Computed values

## Si0.5Ge0.5(100)-(2×1) with one Cl per dimer atom, etch step (*Si)SiCl3 + H(g) → *Si• + SiHCl3(g) (H• breaking the last Si-Si back bond; once the site has reacted with 2 Cl2), 1.22 nm² cell
HSE06-D3(BJ)//r2SCAN+rVV10 results
remark: this method missed its lab check on barriers; includes the strain of a crowded layer; one random arrangement of the alloy; other bonds change too; semilocal DFT tends to lower or remove radicals' barriers; the saddle covers only part of the step
reverse barrier (from the adsorbed products): 4.03 eV

## host Zn-O bond close to the interface of an amorphous Al2O3 film on amorphous In3GaZn2O8, 0.6 Å into the amorphous In3GaZn2O8 from interface 2, total charge 0, reaction: Zn-O + H2 → Zn-H + H-O
r2SCAN+rVV10 results
remark: one path at one site in one model; may include a change elsewhere in the stack; not checked against measurements
reverse barrier: 1.02 eV